Computed values

SnTl2Se2O8 (R-3m, rhombohedral) was studied in r2SCAN, where its density equals 6.364 g/cm³, its mean distance to the nearest neighbour equals 1.871 Å, its lattice constant a equals 5.749 Å, its lattice constant c equals 22.25 Å and its mean distance from the Sn site to its 6 nearest neighbours equals 2.587 Å.

Within HSE06, SnSiO4 (Cmmm, orthorhombic) (+2% equibiaxial strain in (010)) is found to have a calculated band gap of 3.57 eV.

Within r2SCAN, Al6Si5 (R-3c, rhombohedral) (-0.8% equibiaxial strain in (0001)) is found to have an energy relative to the unstrained cell of 1.330 meV/atom and a mean in-plane stress, positive in tension of -1.395 GPa.

Within PBEsol, ScSnTe (P4/nmm, tetragonal) (-0.5% equibiaxial strain in (001)) is found to have a volume of 24.0 Å³ per atom.